Calculations on ZnHg₂MgS₄(112̄0) surface [R3m] (4.0 Å thick film) with SevenNet-l3i5 (machine-learned potential) yield a surface energy of 0.17 J/m².
Calculations on AlGaBAs₃(100) surface [Imm2] (5.6 Å thick film) with MACE-MPA-0 (machine-learned potential) yield a surface energy of 0.52 J/m².
With LDA, we obtain for full-Heusler Pd₂MgSb(110) surface (4.6 Å thick film) (remark: doubtful: it includes the strain energy of another functional's geometry) a surface energy of 0.94 J/m².
With r2SCAN, we obtain for CuCaAs(110) surface [I4₁md] (4.3 Å thick film) a surface energy of 0.89 J/m².
Calculations on Sc₄La₂Ge₃O₂(101) surface [I4/mmm] (12.6 Å thick film) with r2SCAN+rVV10 yield a surface energy of 1.39 J/m².
With PET-OMAD-S (machine-learned potential), we obtain for PtNbSi(010) surface [Pnma] (5.7 Å thick film) a surface energy of 2.40 J/m².
With PET-OMat-S (machine-learned potential), we obtain for the (10-11) surface of Ta7Ir6 [R-3m] (8.9 Å film) a surface energy of 2.60 J/m².
With MACE-MPA-0 (machine-learned potential), we obtain for ZnMg₃Ca₂(101̄0) surface [P6₃/mmc] (15.9 Å thick film) a surface energy of 0.61 J/m².